Computed values

Formula; Space group; Functional; Result
PdAg2Al6; Immm, No. 71; r2SCAN meta-GGA; "average Bader volume per Pd atom 35.0 Å3; average Bader volume per Ag atom 32.6 Å3; average Bader volume per Al atom 10.3 Å3"
CsRbGeTeS2; C2/m, No. 12; r2SCAN+rVV10; "average Bader volume per Cs atom 41.7 Å3; average Bader volume per Rb atom 29.7 Å3; average Bader volume per Ge atom 15.4 Å3; average Bader volume per Te atom 54.3 Å3; average Bader volume per S atom 38.1 Å3"
ordered Sn0.5Ge0.5Te; R-3m, No. 166; r2SCAN+rVV10; "average Bader volume per Sn atom 25.2 Å3; average Bader volume per Ge atom 20.6 Å3; average Bader volume per Te atom 35.0 Å3"
MoPd12Zn3; P4/mmm, No. 123; r2SCAN meta-GGA; "average Bader volume per Mo atom 13.1 Å3; average Bader volume per Pd atom 15.6 Å3; average Bader volume per Zn atom 11.4 Å3"
CuTaF6; I4/m; r2SCAN meta-GGA; "average Bader volume per Cu atom 12.0 Å3; average Bader volume per Ta atom 8.9 Å3; average Bader volume per F atom 15.9 Å3"
BaYAuSe3; Cmcm, No. 63; r2SCAN+rVV10; "average Bader volume per Ba atom 26.4 Å3; average Bader volume per Y atom 15.1 Å3; average Bader volume per Au atom 23.5 Å3; average Bader volume per Se atom 31.1 Å3"
AlH3; Pnnm; r2SCAN meta-GGA; "average Bader volume per Al atom 4.6 Å3; average Bader volume per H atom 11.1 Å3"
Pd7SnP2Te2; I4/mmm; r2SCAN meta-GGA; "average Bader volume per Pd atom 17.3 Å3; average Bader volume per Sn atom 16.0 Å3; average Bader volume per P atom 16.6 Å3; average Bader volume per Te atom 26.3 Å3"